Computed values

the Ca-Au-Bi compound CaAuBi [#186] was studied in SevenNet-0 (machine-learned potential), where its heat of formation equals -0.71 eV/atom. CaMgGeSiN4 [#82] (1 + 1 superlattice) was studied in PET-OMat-S (machine-learned potential), where its bulk modulus B equals 126 GPa.